Computed values

At the DFT-LDA level, orthorhombic Sr2GeO4 (Fddd, No. 70) (+0.8% uniaxial strain along [100]) shows a calculated band gap of 3.34 eV.
According to SevenNet-0+D3(BJ) (machine-learned potential), orthorhombic MgCdTe2 (Pmc21, No. 26) has a volume of 33.9 Å³ per atom.
At the SevenNet-l3i5 (machine-learned potential) level, orthorhombic HfRuGe (Pnma, No. 62) (+1% biaxial strain in the (100) plane) shows an energy relative to the unstrained cell of 1.761 meV/atom and a mean in-plane stress, positive in tension of 1.695 GPa.
At the HSE06 hybrid DFT level, Ag2TiN2 (P-3m1) shows a formation energy of -0.21 eV per atom.